Simulation summary

At the DFT (r2SCAN) level, BeIn4Se7 (space group C2) shows a mean atomic volume of 27.6 A^3/atom.
At the DFT (r2SCAN) level, cubic Sc3Ru4Sn (space group Im-3m) shows a mean atomic volume of 16.2 A^3/atom.
At the DFT (r2SCAN) level, rhombohedral Fe3Co4Ga (space group R-3m) shows an E_form of -0.24 eV/atom.
At the DFT (r2SCAN) level, monoclinic TiNbVO6 (space group Pc) shows an E_form of -3.00 eV/atom.
At the r2SCANh level, rhombohedral KNbO3 (space group R-3) shows a calculated bandgap energy of 5.31 eV.
According to r2SCAN+D4, Ga4Ge3SiSe4 (space group P-3m1) has a calculated Kane energy EP of the lowest direct interband transition of 2.99 eV.
According to hybrid DFT (HSE06), tetragonal NaZn2InTe4 (space group I-42m) has a mean atomic volume of 33.2 A^3/atom.
According to r2SCAN, for the best-conducting or the mean polarisation, tetragonal Ga (space group P4_2/mnm) has a ħω_p of the lowest plasmon (most conductive polarisation or polarisation average) of 12.78 eV.
At the DFT (r2SCAN) level, MgSc2Zr2N5 (space group Immm) (spin-orbit: if heavy) shows a r2SCAN resistivity of a square wire of width 8 nm at 300 K, including any spin-orbit correction of 35.8 μΩ·cm.
According to Boltzmann equation in r2SCAN, Tl2AgAl3Si3O12 (space group Cc) has a fraction of the phonon thermal conductivity carried by interband tunneling at 300 K (r2SCAN BTE) of 39.65 %, a highest-to-lowest directional ratio of lattice thermal conductivity κl at 300 K obtained by solving the BTE with r2SCAN force constants of 1.11, a lattice contribution to the thermal conductivity along the least conducting axis at 300 K, calculated by solving the BTE with the r²SCAN functional of 1.17 W m-1 K-1, a mean phonon Γ/ω (r2SCAN, 300 K) of 3.4 % and an average κL at 300 K (BTE, r2SCAN) of 1.21 W m-1 K-1.
According to DFT (r2SCAN), triclinic Sr3Ti2Ge(BO3)6 (space group P-1) has a mean atomic volume of 11.1 A^3/atom.
At the r2SCAN+rVV10 level, tetragonal Ag2HgGeS4(103) surface (space group I-4) (remark: perhaps lowered by a distortion) shows a surface energy σ of 0.47 J m-2.